{"compound": "neodymium silver titanium oxide (NdAgTi₂O₆)", "space_group": "#26", "method": "r2SCAN meta-GGA", "volume [Å³ per atom]": 11.6}
{"compound": "intermetallic SrCa₃Ni₁₃", "space_group": "#160", "method": "r2SCAN meta-GGA", "volume [Å³ per atom]": 14.8}